| Compound | Space group | Method | Mean atoms-in-molecules (AIM) basin volume for Mg [Å3] | Mean atoms-in-molecules (AIM) basin volume for Ag [Å3] | Mean atoms-in-molecules (AIM) basin volume for Zn [Å3] |
|---|---|---|---|---|---|
| MgAg7Zn5 | Imm2 | r²SCAN | 7.7 | 19.7 | 14.0 |